crystal	case	theory	remark	total energy referenced to 0.5 rutile-phase TiO2 plus 0.5 rutile-phase GeO2 [meV per formula unit]
TiO2/GeO2 superlattice (rutile phase, (110) stacking)	2:2 cation layers per repeat, no external stress	HSE06 on r²SCAN+rVV10 geometries	not checked against measurements	35.9